According to r2SCAN+rVV10, the reaction O-H* + O-Ga(NMe2)2* → (O)2Ga(NMe2)* + HNMe2 (later ligand exchange; following O-H* + Ga(NMe2)3 → O-Ga(NMe2)2* + HNMe2; the grafted Ga is bonded to one O and one OH of the surface) on OH-functionalized amorphous SiO$_2$ (4.1 groups/nm²) (calculated in a cell of 1.45 square nanometers) (remark: this method missed its lab check on barriers; one patch of a glass that a learned potential made; the starting surface has a lower form) has an activation barrier (from the start of the path) of 0.01 eV and a reverse barrier (from the adsorbed products) of 0.09 eV. At the RPBE//r2SCAN+rVV10 level, the reaction PCl3(g) → PCl2* + Cl* (dissociative adsorption) at the two atoms of one dimer (bare Ge and bare Ge) on otherwise H-terminated Ge(001)-(2×1) (cell cross-section 2.56 nm² parallel to the surface) (remark: r2SCAN+rVV10 missed its lab check on barriers; a higher saddle may lie on the way) shows an activation barrier (from the adsorbed state) of 0.38 eV, a transition-state energy (relative to the separated reactants) of 0.45 eV, a reverse barrier of 1.62 eV and an overall barrier (largest rise from any state to a later one) of 0.45 eV. At the RPBE//r2SCAN+rVV10 level, the ligand transfer F* + HBr → Br* + HF, which hands Br to a top Ga atom (originally bonded to 5 F) on fivefold site of GaF$_3$(01$\bar{1}$2) (simulation cell with a 2.01 nm² cross-section parallel to the surface) (remark: r2SCAN+rVV10 missed its lab check on barriers; a higher saddle may lie on the way; a lower path may exist; the saddle covers only a later part of the step) shows an activation barrier (from the start of the path) of 0.66 eV, a transition-state energy (relative to the separated reactants) of 0.30 eV and an overall barrier (largest rise from any state to a later one, desorption included) of 0.67 eV. According to rev-vdW-DF2//r2SCAN+rVV10, the etch step (*N)2(*NH)SiF + CF4(g) → (*N)2SiF2 + *NH(CF3) (CF4 breaking the Si-N back bond (to *NH)) on (0001) face of beta-Si$_3$N$_4$ bearing 6.0 fluorine atoms and 6.0 NH groups per square nanometer (computational cell spanning 1.50 nm² in the surface plane) (remark: r2SCAN+rVV10 missed its lab check on barriers; a structure isn't fully relaxed) has an activation barrier (from the adsorbed state) of 4.21 eV, a transition-state energy (relative to the separated reactants) of 4.01 eV, a reverse barrier (from an intermediate) of 1.38 eV and an overall barrier (largest rise from any state to a later one) of 4.21 eV. According to r2SCAN+rVV10, the etch step H2O2(g) → H2O (near the surface, with no covalent bond to it) + O (on the site's own Si and its neighbour H), with the surface's Si-H (the named bond) parted (the first reaction of H2O2 near the Si-H end group's bond of (*Si)(*SiH)2SiH) on Si(110):H (1 H per top Si) (computational cell spanning 1.25 nm² in the surface plane) (remark: this method missed its lab check on barriers; another bond may react more easily) has an activation barrier (from the adsorbed state) of 0.79 eV, a transition-state energy (relative to the separated reactants) of 0.57 eV, a reverse barrier of 5.06 eV and an overall barrier (largest rise from any state to a later one) of 0.79 eV. According to RPBE//r2SCAN+rVV10, the etch step (*Ge)(*Si)(*SiH)GeF + HF(g) + H2O(g) → (*Si)(*SiH)GeF2 + *GeH + H2O(g) (HF breaking the Ge-Ge back bond, with H2O as the proton's relay) on (100)-oriented Si$_{0.5}$Ge$_{0.5}$ with a 2×1 surface whose dimer atoms each carry one H (Ge bound before reaction to one F (1.77 Å), two Si (2.40 and 2.47 Å) and another Ge (2.44 Å), of which the 2.44 Å bond breaks, 1.22 nm² in-plane cell) (remark: r2SCAN+rVV10 missed its lab check on barriers; one random arrangement of the alloy) has an activation barrier (from the adsorbed state) of 1.81 eV, a transition-state energy (relative to the separated reactants) of 1.37 eV and a reverse barrier (from the adsorbed products) of 0.83 eV. According to HSE06-D3(BJ)//r2SCAN+rVV10, the etch step *GaCl + HCl(g) → *GaCl-Cl + H (on 1 Sb) (HCl splitting its H-Cl bond; once the site has reacted with 1 HCl) on pristine GaSb(110) (computational cell spanning 1.58 nm² in the surface plane) (remark: not checked against measurements; a higher saddle may lie on the way; the saddle covers only a later part of the step) has an activation barrier (from the adsorbed state) of 0.38 eV and a transition-state energy (relative to the separated reactants) of -0.29 eV. According to rev-vdW-DF2//r2SCAN+rVV10, the ligand transfer O* + CF4 → O-CF3* + F*, which hands F to a top Al atom (originally bonded to 3 O) on pristine amorphous Al$_2$O$_3$ surface (simulation cell with a 1.11 nm² cross-section parallel to the surface) (remark: not checked against measurements; one patch of a glass that a learned potential made) has an activation barrier (from the adsorbed state) of 1.33 eV, a transition-state energy (relative to the separated reactants) of 1.12 eV, a reverse barrier of 3.37 eV and an overall barrier (largest rise from any state to a later one) of 1.33 eV.